Calculated properties

We ran MS2 on 3C-SiC (F-43m, no. 216) (-2% isotropic strain within the (001) plane) and found that its strain energy is 13.26 meV/atom and its ⟨σ∥⟩ (tension positive) is -9.787 GPa.
When Mg10TlGa (C2) (-4.5% biaxial strain in the (001) plane) is calculated with LAK (remark: doubtful), the strain energy is 19.80 meV/atom.
We ran PET-MAD-S 1.6 (machine-learned potential) on ordered Ge0.5Si0.5O2 (I-4, no. 82) (+1.5% isotropic strain within the (001) plane) and found that its strain energy is 0.816 meV/atom and its ⟨σ∥⟩ (tension positive) is 0.612 GPa.
We ran PET-MAD-S 1.6 (machine-learned potential) on PtGe2 (Pnnm, no. 58) ((001) plane strained biaxially by +2%, remaining dimensions unchanged) and found that its strain energy is 12.97 meV/atom and its ⟨σ∥⟩ (tension positive) is 5.588 GPa.
We ran MACE-MPA-0+D3(BJ) (machine-learned potential) on Ga2Al2GeO8 (C2/m, no. 12) (uniaxially strained by -1% along [001]) and found that its strain energy is 0.835 meV/atom and its axial stress under uniaxial loading (tensile positive) is -2.548 GPa.
When Sb2SSeI2 (Pmn21, no. 31) (-3% isotropic strain within the (001) plane) is calculated with PBE+D3(BJ), the strain energy is 8.303 meV/atom and the ⟨σ∥⟩ (tension positive) is -1.512 GPa.
We ran RPBE on MgZnO2 (P-4m2) (+2.4% biaxial strain in the (100) plane) and found that its strain energy is 8.319 meV/atom and its ⟨σ∥⟩ (tension positive) is 4.921 GPa.
We ran GFN1-xTB (tight binding) on CuPt-ordered InP0.5As0.5 (-1% isotropic strain within the (0001) plane) and found that its strain energy is 1.725 meV/atom and its ⟨σ∥⟩ (tension positive) is -1.007 GPa.
When MgCdZnO3 (Cm, no. 8) (-3% isotropic strain within the (001) plane) is calculated with PBE, the strain energy is 11.30 meV/atom and the ⟨σ∥⟩ (tension positive) is -4.397 GPa.
We ran PBEsol on Sc2Ga2Al3N7 (Cm, no. 8) (-3.6% isotropic strain within the (001) plane) and found that its strain energy is 41.01 meV/atom and its ⟨σ∥⟩ (tension positive) is -20.23 GPa.
When β-Si3N4 (-0.8% isotropic strain within the (11-20) plane) is calculated with PBEsol, the strain energy is 1.962 meV/atom and the ⟨σ∥⟩ (tension positive) is -3.833 GPa.
We ran MACE-MPA-0 (machine-learned potential) on CsSbP2O8 (P-3, no. 147) (uniaxially strained by -0.8% along [0001]) and found that its strain energy is 0.142 meV/atom and its axial stress under uniaxial loading (tensile positive) is -0.348 GPa.
When ordered Hg0.25Cd0.75S0.5Se0.5 (P3m1, no. 156) (-1% isotropic strain within the (0001) plane) is calculated with Stillinger-Weber (force field), the strain energy is 2.003 meV/atom and the ⟨σ∥⟩ (tension positive) is -1.237 GPa.
When orthorhombic CsPbBr3 (Pnma, no. 62) (+2% strain along [100], no Poisson relaxation) is calculated with MACE-MPA-0+D3(BJ) (machine-learned potential), the strain energy is 0.857 meV/atom and the axial stress under uniaxial loading (tensile positive) is 0.348 GPa.
We ran PET-OMat-S (machine-learned potential) on ordered SrZr0.5Ti0.5O3 (I4/m, no. 87) (-1.5% isotropic strain within the (110) plane) and found that its strain energy is 6.645 meV/atom and its ⟨σ∥⟩ (tension positive) is -5.506 GPa.
When AuGaGeSe4 (I-4) (+6.75% shear strain between [001] and [100]) is calculated with PBE, the strain energy is 8.720 meV/atom and the shear stress σs is 1.609 GPa.
When SnSSe (P21/m) (+1.6% biaxial strain in the (100) plane, other dimensions held) is calculated with PBE+D3(BJ), the strain energy is 5.076 meV/atom and the ⟨σ∥⟩ (tension positive) is 2.082 GPa.
When ordered Si2.5Ge0.5N4 (Pm, no. 6) (uniaxially strained by +1.5% along [100]) is calculated with GFN1-xTB (tight binding), the strain energy is 1.635 meV/atom and the axial stress under uniaxial loading (tensile positive) is 3.052 GPa.
We ran PET-OMat-S (machine-learned potential) on SrCa6Cd (P4/mmm, no. 123) (-0.8% isotropic strain within the (001) plane) (remark: doubtful: it relaxed to a cell whose proportions differ from the given one's by over 8%) and found that its strain energy is 0.205 meV/atom and its ⟨σ∥⟩ (tension positive) is -0.104 GPa.
When hcp Zn (P63/mmc) (-2% uniaxial strain along [0001]) is calculated with PBEsol (remark: doubtful), the strain energy is 2.682 meV/atom.
When NbMnP (Pnma, no. 62) (uniaxially strained by -1% along [010]) is calculated with MACE-MPA-0 (machine-learned potential), the strain energy is 0.417 meV/atom and the axial stress under uniaxial loading (tensile positive) is -1.026 GPa.
We ran MACE-MPA-0+D3(BJ) (machine-learned potential) on Y2GeSiO7 (Cm) (+2% uniaxial strain along [001]) and found that its strain energy is 1.804 meV/atom and its axial stress under uniaxial loading (tensile positive) is 2.144 GPa.
When K5CuSe3 (P-62m) (+1.5% biaxial strain in the (0001) plane) is calculated with PBEsol, the strain energy is 2.173 meV/atom and the ⟨σ∥⟩ (tension positive) is 0.688 GPa.
We ran PBEsol on a sheet of As2S3 (+1% uniaxial strain in its plane, at right angles to a shortest lattice vector) and found that its strain energy is 0.072 meV/atom and its 2D uniaxial stress σ (positive in tension) is 0.062 N/m.
We ran PET-MAD-S 1.6+D3(BJ) (machine-learned potential) on β-BiI (C2/m) (+3.6% biaxial strain in the (100) plane, other dimensions held) and found that its strain energy is 10.20 meV/atom and its ⟨σ∥⟩ (tension positive) is 1.024 GPa.
We ran MACE-MPA-0 (machine-learned potential) on C15 LaNi2 (Fd-3m, no. 227) (+1% isotropic strain within the (111) plane) and found that its strain energy is 1.433 meV/atom and its ⟨σ∥⟩ (tension positive) is 1.368 GPa.
We ran r2SCAN on BaSrHfTiO6 (P4/nmm) (-0.75% biaxial strain in the (001) plane) and found that its strain energy is 1.832 meV/atom and its ⟨σ∥⟩ (tension positive) is -2.984 GPa.
We ran PET-OMat-S (machine-learned potential) on ordered Ga0.5Al0.5As (Cm, no. 8) (+1% isotropic strain within the (001) plane) and found that its strain energy is 1.845 meV/atom and its ⟨σ∥⟩ (tension positive) is 1.223 GPa.
We ran LDA on Pb4Te3Se (Pm-3m) (-2% uniaxial strain along [110]) and found that its strain energy is 2.043 meV/atom and its axial stress under uniaxial loading (tensile positive) is -1.115 GPa.
We ran GFN1-xTB (tight binding) on In7P6As (R3m, no. 160) (+0.8% isotropic strain within the (0001) plane) and found that its strain energy is 1.210 meV/atom and its ⟨σ∥⟩ (tension positive) is 0.899 GPa.
We ran PBEsol on LaFeO3 (Pnma, no. 62) (+0.75% isotropic strain within the (010) plane) (remark: doubtful) and found that its strain energy is 1.200 meV/atom.
We ran PBE+D3(BJ) on Bi2InSbTe6 (R3m) (+2.4% biaxial strain in the (0001) plane) and found that its strain energy is 6.486 meV/atom and its ⟨σ∥⟩ (tension positive) is 1.315 GPa.